Calculated properties

compound	system	theory	remark	¹⁷O quadrupolar coupling constant C_Q [MHz]
low-density amorphous structure of InGaZnO$_{4}$ at 4.75 grams per cubic centimetre	O atom (bonded to 1 In and 2 Ga at 1.86 to 2.16 Å), pristine structure from quench run 2	LAK on r2SCAN geometries	such values missed their lab check; a learned potential made the glass	4.63